DFT results

Formula, System, Functional, Remark, Energy difference between the two topmost valence bands at K [meV], Difference in mean electrostatic potential at the atomic sites (upper layer minus lower) [mV]
parallel-stacked bilayer H-WTe2 (AbA BcB), "sites lettered from the bottom, anions in capitals", rev-vdW-DF2 with spin-orbit coupling, not checked against measurements, 75, -53.7